DFT results

Task: estimate the r2SCAN meta-GGA result for an In atom (with a share of the trapped electrons; neighbours O at 2.10, 2.17, 2.38 and 2.42 Å; nearest metal In at 2.81 Å; 3.99 Å from the defect) at interstitial H (charge -1; as a hydroxyl; nearest metals Zn at 2.3 Å, Zn at 2.4 Å, Ga at 2.5 Å, In at 2.7 Å and In at 3.0 Å) in amorphous In-Ga-Zn-O (In:Ga:Zn = 1:2:1) (remark: not checked against measurements; a learned potential made the glass; metals trap two of the electrons, and in HSE06 such forms are almost never as stable as charge +1; without the cell's charged background, about 0.2 eV higher per unit of positive charge; with the core hole its sign may differ).
Answer: initial-state In 1s core-level binding energy shift relative to the In average in the defect-free film 0.12 eV and In 1s binding energy shift in the initial-state approximation, relative to the same atom without the defect -0.17 eV

Q: What does transition-state theory on ωB97M-V//r²SCAN+rVV10 give for the reaction [C5H9O2]* + Ru(EtCp)2 → EtCp* + [C5H9O2]Ru(EtCp) (Ru(EtCp)2 = bis(ethylcyclopentadienyl)ruthenium) at a full inhibitor layer of pivalic acid (bound by tBuCOOH + OH* → C5H9O2* + H2O; 2.8 per nm²) on amorphous SiO2 with 4.1 OH per nm² (1.45 nm² cell, gas at 10 Pa) (remark: not checked against measurements; from a constrained structure, not a true saddle; one patch of a glass that a learned potential made; the slab has a lower form; with estimated vibrations)?
A: The log10 of the rate constant from the adsorbed state in s⁻¹ at 250 °C is -35.5.

Task: estimate the transition-state theory on rev-vdW-DF2//r²SCAN+rVV10 result for bis(ethylcyclopentadienyl)ruthenium adsorbed on a full inhibitor layer of (dimethylamino)trimethylsilane (bound by SiMe3(NMe2) + H* → SiC3H9* + C2H7N; 2.0 per nm²), less one molecule per cell, on β-Si3N4(0001) with 6.0 OH and 6.0 NH per nm² (1.50 nm² cell, gas at 10 Pa) (remark: not checked against measurements; the slab has a lower form; with estimated vibrations).
Answer: log10 of the equilibrium fractional coverage of the molecular (non-dissociated) precursor state at 250 °C, ignoring its reactions -5.7

Q: What does HISS give for an interstitial Ru atom (Ruᵢ) in wurtzite gallium mononitride (net spin 1 μB at charge +1 and 0 μB at charge 0, in a metastable form at charge 0) (remark: one charge is never the lowest (negative U); a lower electronic state was found; the carrier changes its orbital on the way; such barriers missed their lab check, and real ones can be far lower)?
A: The classical barrier for electron capture at charge state +1 (configuration-coordinate diagram) is 0.29 eV, the electron capture barrier from Marcus theory (initial charge state +1) is 0.21 eV and the hole capture barrier from Marcus theory (initial charge state 0) is 1.20 eV.

Task: estimate the r²SCAN+rVV10 result for SiMe3(NEt2) adsorbed on Si(100)-(2×1), with one Cl on each dimer atom (coverage 0.85 per nm², intact) (remark: the gap nearly closes, so it's sensitive to the cell and method).
Answer: substrate deformation energy E_def,sub 0.00 eV, energy cost of distorting the adsorbate from its free geometry to its adsorbed geometry 0.00 eV, adsorbate-slab interaction energy, excluding deformation energies -0.51 eV and nonlocal dispersion component of E_ads -0.38 eV

Task: estimate the PBE0-D3(BJ)//ωB97X-D3(BJ) result for the gas-phase dissociation GaMe(tBu) → GaMe + tBu (remark: not checked against measurements).
Answer: D_0 0.93 eV

Task: estimate the HSE06 on r²SCAN geometries result for an In atom (neighbours O at 2.11, 2.14, 2.15, 2.17 and 2.18 Å; nearest metal Ga at 3.17 Å; 2.36 Å from the defect) at an O vacancy (charge +2; the missing O was bonded to 4 In; nearest metals In at 2.1 Å, In at 2.4 Å, In at 2.5 Å, In at 2.6 Å and Zn at 3.7 Å) in amorphous In-Ga-Zn oxide (In:Ga:Zn = 5:1:3) (remark: such values missed their lab check, which had only other elements; a learned potential made the glass).
Answer: C_Q(¹¹⁵In) -132 MHz and asymmetry parameter of the nuclear quadrupole interaction 0.58

Task: estimate the transition-state theory on PBE0-D3(BJ) with Lindemann falloff result for the gas-phase reaction Al(CH3)2Cl → Al(CH2)Cl + CH4 (remark: the same calculation in ωB97M-V missed its lab check on main-group rates).
Answer: log10 of the rate constant in s⁻¹ at 300 °C in 100 Pa of N₂ -17.3

Task: estimate the rev-vdW-DF2 result for the decomposition of surface-bound cyclopentadienyl into an adsorbed CCHCHCHCH ring and one hydrogen adatom on the aluminum-terminated (100) face of RuAl.
Answer: C-H bond length in the transition state (breaking bond) 1.29 Å, modulus of the imaginary harmonic frequency of the transition structure on a rigid slab 401 1/cm, Q_ads^TS (Bader, net) -1.20 e and zero-point vibrational energy correction to the forward reaction barrier -0.16 eV

Q: What does r²SCAN+rVV10 give for the reaction Zr(py)2* + 4 F* → Zr vacancy + ZrF4(py)2(g) (py = pyridine) at a top Zr atom (originally bonded to already come out onto the surface, 6.4 Å from its site, and has 6 F) on fluorinated monoclinic ZrO2(-111), with 18.0 F per nm² (in a rebuilt form of the surface, 1.33 nm² cell) (remark: not checked against measurements; crowded by its periodic images; includes a rearrangement of the surface; the surface has many rebuilt forms, and lower ones may exist; the surface is metastable, as it has a lower form)?
A: The E_des(etch product) is 3.94 eV.

Q: What does detailed balance with unit sticking on r²SCAN+rVV10//rev-vdW-DF2 give for CO₂/NiSi(111) with mixed Ni/Si termination (remark: the same calculation in rev-vdW-DF2 missed its lab check on binding energies)?
A: The lg(k_des/s⁻¹) at T = 200 °C is 5.0, the lg(k_des/s⁻¹) at T = 300 °C is 7.0 and the lg(k_des/s⁻¹) at T = 400 °C is 8.3.

Task: estimate the HSE06 on r²SCAN+rVV10 geometries result for wurtzite GaN with Sc on 12.5% of the cation sites (stress-free, one quasi-random Ga42Sc6N48 cell) (remark: this method missed its lab check).
Answer: theoretical energy band gap (counting any defect levels) 3.49 eV